DFT results

1. a-Ga₂O₃, Ga atom (neighbours O at 1.83, 1.83 and 1.87 Å; nearest metal Ga at 2.82 Å; 2.0 Å from the defect) with the most spin in its sphere at an O vacancy holding one H (charge 0; as H on metal; the missing O was bonded to 3 Ga; nearest metals Ga at 1.7 Å, Ga at 2.0 Å, Ga at 2.2 Å, Ga at 3.0 Å and Ga at 3.4 Å): LAK on r²SCAN geometries (remark: a learned potential made the glass; this form is never the stable one in HSE06) s contribution to the local spin moment in the PAW sphere 0.076 electrons, p-projected spin density integrated over the atomic PAW sphere 0.079 electrons, spin-up minus spin-down d occupation in the atom's PAW sphere 0.015 electrons